First-principles data

PBEsol gives the P_{O} defect (site 6 of 8) in Al2TaNbO8 [Cm, monoclinic] (12.5% P) (remark: doubtful: the cells may differ in a second way, such as a distortion that only some of them made, so their differences needn't come from the stated change) a calculated largest gap near E_F of 0.505 eV and a calculated occupied-unoccupied gap of 0.000 eV.
vdW-DF-cx gives BaCF [C2/m, monoclinic] a calculated largest gap near E_F of 3.279 eV and a calculated occupied-unoccupied gap of 3.279 eV.
B3PW91 predicts that GaAl3As4 [P3m1, trigonal] has a calculated largest gap near E_F of 2.320 eV and a calculated occupied-unoccupied gap of 2.320 eV. When Ga0.25Al0.75As (alloy, F-43m) is measured, the band gap is 2.0 eV (300 K, indirect, Schottky barrier photoresponse).
LDA gives a neutral I vacancy (2-fold site) in AlBrI2 [Cm] (36-atom cell) a calculated largest gap near E_F of 1.303 eV and a calculated occupied-unoccupied gap of 0.101 eV.